First-principles data

r2SCAN meta-GGA predicts that Fe_Ru in Ba1 O3 Ru1 [P6_3mc] (doped with 16.7% iron) (remark: doubtful: the run may have ended in a false, metastable or unconverged electronic or spin state) has a mean dopant-site bond length (CN = 6) of 1.888 Å and a ΔV_atom/V_atom of -1.768 %.
AM05 predicts that As_Si in Pt1 Si3 Y2 [P6/mmm] (1 of 12 replaced) has an electronic density of states near the Fermi level (within about 0.4 eV) of 0.332 states/eV per atom.